ordered GaTe0.375S0.625 in P1, No. 1, P-for-S substitution (site 4 of 5), 1 in 10; vdW-DF (remark: doubtful: it includes the strain energy of another functional's geometry); substitution energy E_sub: 1.6 eV
LaCO in C2/m, P substituting for C, 1 in 8; r2SCAN+D3(BJ)-ATM; substitution energy E_sub: 1.3 eV
Cu3Na2FrP2 in R-3m, No. 166, Cs-for-Fr substitution, 1 in 4; r2SCAN+SOC (remark: doubtful: it includes the strain energy of another functional's geometry); substitution energy E_sub: -0.2 eV
Cd6MgTe7 in Cm, No. 8, Zn-for-Cd substitution (site 3 of 3), 1 in 12; r2SCAN+D3(BJ) (remark: doubtful: it includes the strain energy of another functional's geometry); substitution energy E_sub: 0.1 eV
HgCu2GeSe2Te2 in C2, No. 5, Cd-for-Hg substitution, 1 in 4; r2SCAN+SOC (remark: doubtful: it includes the strain energy of another functional's geometry); substitution energy E_sub: -0.7 eV
BiPd5Se2, Sb-for-Bi substitution in a sheet, 1 in 4; optB88-vdW (remark: doubtful: it includes the strain energy of another functional's geometry); substitution energy E_sub: -0.4 eV
MoTa3S6Se2 in Imm2, No. 44, Nb-for-Ta substitution (next to 4 S and 2 Se), 1 in 6; r2SCAN+D3(BJ); substitution energy E_sub: -0.1 eV
2H-CuAlO2 in P63/mmc, Li substituting for Cu, 1 in 8; PBEsol; substitution energy E_sub: -1.9 eV
ordered BeSiP1.5As0.5 in C2, No. 5, Sb-for-As substitution, 1 in 6; HSE06 (remark: doubtful: it includes the strain energy of another functional's geometry); substitution energy E_sub: 1.1 eV
ZrCuCsSe3 in Cmcm, No. 63, Sb-for-Se substitution (6-fold site), 1 in 18; r2SCAN+rVV10 (remark: doubtful: it includes the strain energy of another functional's geometry); substitution energy E_sub: 2.7 eV
orthorhombic-II hafnium oxide, Au-for-Hf substitution, 1 in 8; AM05 (remark: doubtful: it includes the strain energy of another functional's geometry); substitution energy E_sub: 12.5 eV
ordered Mg0.5Zn0.5Se0.5Te0.5 in R3m, No. 160, Br-for-Se substitution, 1 in 16; r2SCAN+D3(BJ)-ATM (remark: doubtful); substitution energy E_sub: 1.6 eV
Rh6YSi4 in P-6m2, No. 187, Fe-for-Rh substitution (4-fold site), 1 in 18; PBEsol; substitution energy E_sub: 1.3 eV
NbTi2HfN4 in Cmmm, No. 65, Se-for-N substitution (next to 2 Hf, 2 Nb and 2 Ti), 1 in 16; HSE06; substitution energy E_sub: 4.3 eV
post-perovskite magnesium metasilicate, Ta-for-Mg substitution, 1 in 12; r2SCAN+rVV10 (remark: doubtful: it includes the strain energy of another functional's geometry); substitution energy E_sub: 6.7 eV
Zr3Co8In in P3m1, Fe substituting for Co (site 2 of 4), 1 in 24; MACE-MPA-0 (machine-learned potential); substitution energy E_sub: 0.0 eV
Ga4ZnIr3Ca2 in P-4m2, No. 115, Cd-for-Ga substitution (site 2 of 3), 1 in 16; r2SCAN+SOC; substitution energy E_sub: 1.4 eV
ScTi2Al4 in I4/mmm, W substituting for Ti, 1 in 8; r2SCAN; substitution energy E_sub: 0.3 eV
GaIn6 in C2/m, No. 12, Mg-for-In substitution (next to 2 Ga and 10 In), 1 in 24; WC (remark: doubtful: it includes the strain energy of another functional's geometry); substitution energy E_sub: -0.2 eV
ordered PtSSe0.5Te0.5 in P3m1, No. 156, As-for-Te substitution (site 2 of 2), 1 in 6; r2SCAN+D3(BJ); substitution energy E_sub: -0.1 eV
CoIrW6 in Pm-3, No. 200, In-for-Ir substitution, 1 in 4; r2SCAN (remark: doubtful: it includes the strain energy of another functional's geometry); substitution energy E_sub: 2.0 eV
PdYMg2 in Cmcm, No. 63, Pt-for-Pd substitution, 1 in 6; r2SCAN; substitution energy E_sub: -0.9 eV
Sc3Te4 in P-1, Se substituting for Te (4-fold site), 1 in 20; HSE06 (remark: doubtful: it includes the strain energy of another functional's geometry); substitution energy E_sub: -0.7 eV
Zn2PtZr in F-43m, No. 216, Ag-for-Zn substitution (next to 4 Pt and 4 Zn), 1 in 16; r2SCAN; substitution energy E_sub: 0.7 eV
ordered Mg2.5Zn0.5Ag in Pbam, No. 55, Ni-for-Zn substitution, 1 in 4; r2SCAN; substitution energy E_sub: 0.0 eV
Sn3Ir4La2Sb in C222, No. 21, Gd-for-La substitution, 1 in 6; PET-OMat-S (machine-learned potential); substitution energy E_sub: 0.5 eV
CuAgSr6 in P-31c, No. 163, Pt-for-Ag substitution, 1 in 4; PBEsol; substitution energy E_sub: -1.6 eV
Co3Si in P63/mmc, No. 194, Ti-for-Si substitution, 1 in 6; r2SCAN+rVV10; substitution energy E_sub: 0.5 eV
La5CaS8 in I-4, No. 82, Zr-for-La substitution (site 1 of 2), 1 in 10; HSE06; substitution energy E_sub: 2.2 eV
W2Ti2C3 in R3m, No. 160, Nb-for-Ti substitution (3-fold site), 1 in 8; PET-OMat-S (machine-learned potential); substitution energy E_sub: 0.4 eV
TcNa2I6 in R-3, No. 148, Br-for-I substitution, 1 in 24; r2SCAN (remark: doubtful: it includes the strain energy of another functional's geometry); substitution energy E_sub: -0.5 eV
alpha-tungsten carbide, S-for-C substitution, 1 in 18; HSE06 (remark: doubtful: it includes the strain energy of another functional's geometry); substitution energy E_sub: 0.9 eV